DFT results

compound, space group, system, method, remark, surface energy per unit area [J m⁻²]
Al4 Cu1, "I4/m, tetragonal", "(001) surface, slab thickness = 7.9 Å", MACE-MPA-0 (machine-learned potential), -, 0.86
Al1 Li2 O4 V1, "Pmmn, orthorhombic", "(100) surface, slab thickness = 6.0 Å", r²SCAN+D3(BJ), doubtful: it includes the strain energy of another functional's geometry, 0.98
Al2 Co1 Cu1, "P4/mmm, tetragonal", "(110) surface, slab thickness = 6.0 Å", LDA, doubtful: it includes the strain energy of another functional's geometry, 1.92
thortveitite-type yttrium disilicate, -, "(110) surface, slab thickness = 10.7 Å", PBEsol, -, 1.04
Al4 Au1 Cu1, "I422, tetragonal", "(100) surface, slab thickness = 6.1 Å", PET-OMat-S (machine-learned potential), -, 0.96
MgAgN, Pnma, "(010) surface, 3.6 Å film", RPBE, -, 0.65
HgCdSTe, R3m, "(11-20) surface, 8.7 Å film", revPBE, doubtful: it includes the strain energy of another functional's geometry, 0.02
matlockite-type PbFBr, -, "(100) surface, slab thickness = 4.1 Å", PBEsol, -, 0.18